{"formula": "SiO2(101) surface (α-cristobalite) bearing 4.9 OH/nm² as single silanols", "case": "reaction O-H* + O-WF5* → (O)2WF4* + HF (later ligand exchange; following O-H* + WF6 → O-WF5* + HF; the grafted W is bonded to one O of the surface), 1.63 nm² cell", "xc": "transition-state theory on HSE06-D3(BJ)//r2SCAN+rVV10", "remark": "r2SCAN+rVV10 missed its lab check on barriers", "log k (base 10, s⁻¹), 100 °C": -7.1, "log k (base 10, s⁻¹), 200 °C": -3.2, "log k (base 10, s⁻¹), 300 °C": -0.6, "log k (base 10, s⁻¹), 400 °C": 1.2}
{"formula": "β-Si3N4(0001) terminated with 6.0 NH2 and 6.0 NH groups per nm²", "case": "reaction N-H* + SiHMe(OEt)2 → N-SiHMe(OEt)* + EtOH (first ligand exchange), 1.50 nm² cell", "xc": "transition-state theory on HSE06-D3(BJ)//r2SCAN+rVV10", "remark": "r2SCAN+rVV10 missed its lab check on barriers; a higher saddle may lie on the way", "log10 of the first-order rate constant in s⁻¹ for barrier crossing from the adsorbed state at 100 °C": -4.9, "log10 of the first-order rate constant in s⁻¹ for barrier crossing from the adsorbed state at 200 °C": -1.4, "log10 of the first-order rate constant in s⁻¹ for barrier crossing from the adsorbed state at 300 °C": 0.9, "log10 of the first-order rate constant in s⁻¹ for barrier crossing from the adsorbed state at 400 °C": 2.5}
{"formula": "hydroxyl-covered α-Al2O3(0001) surface bearing 15.3 bridging OH groups nm⁻²", "case": "reaction O-H* + (O)2HfCl2* → (O)3HfCl* + HCl (later ligand exchange; following O-H* + HfCl4 → O-HfCl3* + HCl and then O-H* + O-HfCl3* → (O)2HfCl2* + HCl; the grafted Hf is bonded to two O and one OH of the surface), 1.37 nm² cell", "xc": "transition-state theory on r2SCAN+rVV10", "remark": "this method missed its lab check on barriers; a lower path may exist; may be largely strain; the products lie above the transition state; the saddle may be that of another motion", "log k (base 10, s⁻¹), 100 °C": -11.8, "log k (base 10, s⁻¹), 200 °C": -6.3, "log k (base 10, s⁻¹), 300 °C": -2.6, "log k (base 10, s⁻¹), 400 °C": -0.1}
{"formula": "otherwise uncovered (2×1) Si(001) with SB steps in the rebonded configuration", "case": "reaction BH2* → BH* + H* (decomposition of an adsorbed fragment; the group's H moves to a surface Si atom that is three or more bonds from its site, and its B atom bonds to a surface Si atom that is two bonds from its site) at two neighbouring rebonded atoms at a step's foot (Si-BH2 and Si-H), 4.73 nm² cell", "xc": "transition-state theory on r2SCAN+rVV10", "remark": "this method missed its lab check on barriers; a bare dimer is flat rather than buckled in some state; a spin crossing wasn't calculated; its electronic state is in doubt; the steps were kept buckled, though a level form with spins is lower in some methods; the surface rearranged as it relaxed", "log k (base 10, s⁻¹), 400 °C": 1.0, "log k (base 10, s⁻¹), 600 °C": 3.8, "log k (base 10, s⁻¹), 800 °C": 5.6, "log k (base 10, s⁻¹), 1000 °C": 6.9}